Q: What does HSE give for Mo2NiSi2 (P4/mbm, No. 127) (remark: without LO-TO splitting)?
A: The ω_max(Γ) is 506 cm⁻¹.

Task: estimate the GGA-PBEsol result for ScLaNi4 (F-43m, No. 216).
Answer: formation energy per atom -0.4 eV/atom